DFT results

We ran r²SCAN on tetragonal BaMg2F6 [P4/mmm] and found that its r2SCAN gap without the coupling is 8.07 eV. When VPd6Cu [P4/mmm] is calculated with r²SCAN, the nearest neighbours (Pd–Pd) is 2.71 Å, the nearest neighbours (V–Pd) is 2.71 Å and the nearest neighbours (Pd–Cu) is 2.72 Å.